1. NbWMo2S8 (Pmm2), Se_S center (site 4 of 4), substitution level 1/16: PBE+D3(BJ) average DOS within approximately ±0.4 eV of the Fermi level 0.234 states/eV per atom